{"compound": "Si_2O≡Si• center near the interface in model 2 of HfO2/SiO2 on Si(001)", "system": "0.5 Å into the Si from interface 1, the upper (001) face of Si against SiO2, total charge 0, reaction: Si• + HF → Si-F + H", "method": "r2SCAN+rVV10 + transition-state theory with a kT/h prefactor", "remark": "one path at one site in one model; the released atom ends up bonded, not free; the reactants have a lower arrangement; not checked against measurements", "log10 kf (kf in s⁻¹, ZPE-corrected) at 125 °C": 3.1, "log10 kf (kf in s⁻¹, ZPE-corrected) at 400 °C": 7.4}
{"compound": "C dangling bond (three Si back bonds) near the interface of SiO2 with the polar faces of 4H-SiC", "system": "0.8 Å into the 4H-SiC from interface 2, the C face, (000-1), of 4H-SiC against SiO2, total charge 0, reaction: C-H + NH3 → C-NH2 + H2", "method": "r2SCAN + transition-state theory with a kT/h prefactor", "remark": "one path at one site in one model; not checked against measurements", "log10 kf (kf in s⁻¹, ZPE-corrected) at 125 °C": -46.7, "log10 kf (kf in s⁻¹, ZPE-corrected) at 400 °C": -22.1, "decadic logarithm of the ZPVE-corrected rate constant of the reverse reaction in s⁻¹ at 125 °C": -28.5, "decadic logarithm of the ZPVE-corrected rate constant of the reverse reaction in s⁻¹ at 400 °C": -11.3}
{"compound": "an O vacancy near the interface of SiO2 on Si0.75Ge0.25(001) strained to Si", "system": "0.9 Å into the Si0.75Ge0.25 from interface 1, total charge 0, reaction: Si-Si + H2O → Si-OH + H-Si", "method": "HSE06 + transition-state theory with a kT/h prefactor", "remark": "one path at one site in one model; the bonds that change differ from those named; the reactants have a lower arrangement; not checked against measurements", "log10 kf (kf in s⁻¹, ZPE-corrected) at 125 °C": 9.5, "log10 kf (kf in s⁻¹, ZPE-corrected) at 400 °C": 11.1}
{"compound": "a regular Si-O bond near the interface of orthorhombic Hf0.5Zr0.5O2(100) on amorphous SiO2", "system": "0.6 Å into the amorphous SiO2 from interface 1, total charge 0, reaction: Si-O + HCl → Si-Cl + H-O", "method": "HISS + transition-state theory with a kT/h prefactor", "remark": "one path at one site in one model; not checked against measurements", "log10 kf (kf in s⁻¹, ZPE-corrected) at 125 °C": -27.7, "log10 kf (kf in s⁻¹, ZPE-corrected) at 400 °C": -10.9, "decadic logarithm of the ZPVE-corrected rate constant of the reverse reaction in s⁻¹ at 125 °C": -14.5, "decadic logarithm of the ZPVE-corrected rate constant of the reverse reaction in s⁻¹ at 400 °C": -3.1}
{"compound": "Ge-centred dangling bond with Si₂Ge back-bonds near the SiO2/Si0.5Ge0.5(001) interface with Si0.5Ge0.5 at its own relaxed lattice constant", "system": "0.9 Å into the Si0.5Ge0.5 from interface 1, total charge 0, reaction: Ge-H + HF → Ge-F + H2", "method": "r2SCAN+rVV10 + transition-state theory with a kT/h prefactor", "remark": "one path at one site in one model; not checked against measurements", "log10 kf (kf in s⁻¹, ZPE-corrected) at 125 °C": -7.9, "log10 kf (kf in s⁻¹, ZPE-corrected) at 400 °C": 0.8, "decadic logarithm of the ZPVE-corrected rate constant of the reverse reaction in s⁻¹ at 125 °C": 2.3, "decadic logarithm of the ZPVE-corrected rate constant of the reverse reaction in s⁻¹ at 400 °C": 6.9}
{"compound": "near-interface trivalent silicon (two Si back bonds, one O back bond), SiO2 on Si(001)", "system": "1.2 Å into the Si from interface 1, total charge 0, reaction: Si-H + HCl → Si-Cl + H2", "method": "r2SCAN+rVV10 + transition-state theory with a kT/h prefactor", "remark": "one path at one site in one model; the reactants have a lower arrangement; not checked against measurements", "log10 kf (kf in s⁻¹, ZPE-corrected) at 125 °C": 2.7, "log10 kf (kf in s⁻¹, ZPE-corrected) at 400 °C": 7.1}
{"compound": "ordinary Si–O bond near the interface between the SiO2 film and the polar surfaces of Al0.25Ga0.75N", "system": "1.6 Å into the amorphous SiO2 from interface 1, the metal face, (0001), of Al0.25Ga0.75N against SiO2, total charge 0, reaction: Si-O + HF → Si-F + H-O", "method": "HSE06 + transition-state theory with a kT/h prefactor", "remark": "one path at one site in one model; may include a change elsewhere in the stack; not checked against measurements", "log10 kf (kf in s⁻¹, ZPE-corrected) at 125 °C": -7.8, "log10 kf (kf in s⁻¹, ZPE-corrected) at 400 °C": 0.9, "decadic logarithm of the ZPVE-corrected rate constant of the reverse reaction in s⁻¹ at 125 °C": -22.2, "decadic logarithm of the ZPVE-corrected rate constant of the reverse reaction in s⁻¹ at 400 °C": -7.6}
{"compound": "near-interface O vacancy in HfO2/SiO2/strained Si0.5Ge0.5(001) (in-plane lattice constant of Si)", "system": "0.3 Å into the Si0.5Ge0.5 from interface 1, the upper (001) face of Si0.5Ge0.5 against SiO2, total charge 0, reaction: Si-Si + H2O → Si-OH + H-Si", "method": "RPBE + transition-state theory with a kT/h prefactor", "remark": "one path at one site in one model; not checked against measurements", "log10 kf (kf in s⁻¹, ZPE-corrected) at 125 °C": -23.8, "log10 kf (kf in s⁻¹, ZPE-corrected) at 400 °C": -8.6, "decadic logarithm of the ZPVE-corrected rate constant of the reverse reaction in s⁻¹ at 125 °C": -3.9, "decadic logarithm of the ZPVE-corrected rate constant of the reverse reaction in s⁻¹ at 400 °C": 3.2}